LAK on r2SCAN geometries run on low-density a-InGaZnO4 model with ρ = 4.75 g·cm⁻³, Zn atom (neighbours O at 1.89, 1.91, 1.96 and 2.16 Å; nearest metal In at 3.10 Å; 4.48 Å from the defect) at interstitial H (charge 0; as H on metal; nearest metals Zn at 1.7 Å, In at 2.6 Å, In at 2.8 Å, In at 3.0 Å and Ga at 3.2 Å) (remark: a learned potential made the glass; the structure isn't a minimum in HSE06; this form is never the stable one in HSE06) finished: local s spin magnetization inside the PAW sphere = 0.000 electrons, n_p↑ − n_p↓ within the atomic PAW sphere = 0.003 electrons, net spin of d character in the atom's projector augmented-wave sphere = 0.005 electrons